First-principles data

ωB97X-D3(BJ) run on gas-phase formation of SnH2Cl2 and AlH2Cl from SnHCl3 and AlH3 via ligand exchange finished: ΔSr(T = 298 K, P = 1 bar) = 16.3 J/(mol K), zero-point energy correction to the reaction enthalpy = 4.6 kJ mol⁻¹
ωB97X-D3(BJ) run on gas-phase reaction between OsO4 and HBr yielding the addition product OsO3(OH)Br finished: ΔSr(T = 298 K, P = 1 bar) = -125.5 J/(mol K), zero-point energy correction to the reaction enthalpy = 16.6 kJ mol⁻¹
ωB97X-D3(BJ) run on homogeneous gas reaction SiH(CH3)3 + Cl → Si(CH3)3 + HCl (abstraction by Cl) finished: ΔSr(T = 298 K, P = 1 bar) = 27.5 J/(mol K), zero-point energy correction to the reaction enthalpy = -6.4 kJ mol⁻¹
PBE0-D3(BJ) run on gas-phase reaction Mo(Me-amd)3 + H2 → MoH(Me-amd)2 + HMe-amd, Me-amd: N,N'-dimethylacetamidinato (remark: not checked against measurements) finished: reaction entropy change at 298 K, 1 bar = 70 J/(mol K)